First-principles data

We ran DFT (LDA) on monoclinic Sr₉P₅N (Cm) (remark: doubtful: it includes the strain energy of another functional's geometry) and found that its enthalpy of mixing ΔH_mix from the C2/m end members Sr₃N₂ and Sr₃P₂ is 44.22 meV atom⁻¹.